Calculated properties

Task: estimate the PET-MAD, on structures that it relaxed and DFT didn't result for the (01-12) surface plane of BaMnO2 [P3121, #152] (remark: on (01−12), next to Mn).
Answer: H2 dissociation barrier from the adsorbed state, with energies and relaxed structures from a machine-learned interatomic potential 0.01 eV, MLIP transition-state energy for H2 dissociation on MLIP-relaxed structures -0.59 eV and dissociative adsorption energy of H2 with fragments on neighboring sites, relaxed and evaluated with a machine-learned potential -0.90 eV